DFT results

compound & symmetry & system & theory & work function φ [eV] \\
\hline
Pd4Si & P4/nbm & (101) surface, 9.1 Å film & optB86b-vdW & 5.0 \\
orthorhombic Sn1 Ta5(010) & Cmmm & 13.7 Å film & MS-B86bl & 4.8 \\